At the r2SCAN+rVV10 level, the reaction Al-O + HF → Al-F + H-O of one molecule with one Al-O bond in amorphous MgAl₂O₄ network (at one 1.84 Å bond picked for a low transition state, with the attacked Al bonded to 5 O, and the leaving O to 2 Al and 1 Mg at angles of 94° and 141° to the bond, with the molecule beside it, before it reacts) (remark: a learned potential made the glass) shows a distance between the attacked Al and the leaving O of 1.84 angstrom, an interatomic distance from the attacked Al center to the F of the reacting molecule of 3.12 angstrom, a distance of the transferred hydrogen atom from the molecule's fluorine atom of 0.97 angstrom and a distance between the leaving-group oxygen and the transferring hydrogen of 3.18 angstrom.